## Si(111), with one CH3 on each top Si atom, surface Si atom (bonded to 3 Si, and to O of the adsorbate; 2.0 Å below the adsorbate-free surface's top heavy atom) beside reacted CO2 (turned into C2H3O2 (with CH3 from the slab, on Si)), coverage 0.87 per nm²
HSE06 ΔSCF on r2SCAN+rVV10 geometries results
remark: other products may be lower
core-level Si 2p3/2 binding energy (from the vacuum level of the adsorbate-free surface, calibrated to one measured line): 104.24 eV
core-level Si 2p3/2 binding-energy shift (relative to the substrate's own line): 1.09 eV